Calculated properties

Fe₄Hf₃Si₄ (space group Immm), no spin by PBE => formation enthalpy -0.7 eV/atom